Computed values

At the HSE level, ZnCP2 in C2/m shows a calculated band gap E_g of 0.0 eV.
According to r2SCANh, Al2BP3 in I-4m2 has a calculated band gap E_g of 1.7 eV.
At the HSE level, NiIr7 in Fm-3m shows a calculated band gap E_g of 0.0 eV.
According to M08-HX, Al3As2Sb in Imm2 (+3% equibiaxial strain in (010)) has a calculated band gap E_g of 3.6 eV.
According to SCAN, CsRbZn2P2 in P-3m1 has a calculated band gap E_g of 0.8 eV.
According to SOGGA, HfPdSi in Pnma has a calculated band gap E_g of 0.0 eV.
According to HSE, Hf4Al2CF in P-3m1 (at the lattice parameters of Hf4Al2CN) has a calculated band gap E_g of 0.0 eV.
At the MS2 level, YAlN2 in P3m1 ([1-100] axis strained uniaxially by -3%) shows a calculated band gap E_g of 1.9 eV.
According to evGW0@r2SCAN, In5AlP4As2 in P3m1 has a calculated band gap E_g of 1.3 eV.
At the HSE level, AgInCl4 in I-4 (pressurized to 1.5 GPa) shows a calculated band gap E_g of 4.0 eV.
At the GGA-PBEsol level, Hf2ZrNbN4 in P3m1 shows a calculated band gap E_g of 0.0 eV.
According to HSE, SnSi3Ge6 in Cm (pressurized to 4 GPa) has a calculated band gap E_g of 0.8 eV.
According to HISS, In4Al2AsSb5 in P3m1 (+2% biaxial strain in the (0001) plane, other dimensions held) has a calculated band gap E_g of 0.5 eV.
At the HSE level, Cs2KLa3Se6 in C2/m shows a calculated band gap E_g of 3.0 eV.
According to GW (G0W0 from HSE06), tetragonal BaO2 in I4/mmm ((110)-plane biaxial strain: -4.5%, cell clamped out of plane) has a calculated band gap E_g of 4.3 eV.
According to HSE, NiAlF6 in C2/m has a calculated band gap E_g of 3.2 eV.
According to optPBE-vdW, ZnCd2C3N6 in C2/m (+2% equibiaxial strain in (010)) has a calculated band gap E_g of 2.0 eV.
At the GGA-PBEsol level, Rh2Sb in P63/mmc shows a calculated band gap E_g of 0.0 eV.
At the OFR2 level, MgIn2SnO6 in R3 ([1-100] axis strained by +1%, remaining dimensions unchanged) shows a calculated band gap E_g of 1.9 eV.
According to HSE, Hf2AlC in R3m has a calculated band gap E_g of 0.0 eV.
According to r2SCAN+rVV10, BaCu2Si in Pmmn (on the lattice of BaNi2Si) has a calculated band gap E_g of 0.0 eV.
At the HSE level, SrMgAgSn2 in F222 shows a calculated band gap E_g of 0.0 eV.
At the TPSSh level, Tl2CaGeS4 in I-42m shows a calculated band gap E_g of 1.6 eV.
At the optB88-vdW level, GaCl in Cmcm (+0.8% uniaxial strain along [001]) (remark: doubtful: so small a gap may close between the k-points) shows a calculated band gap E_g of 0.0 eV.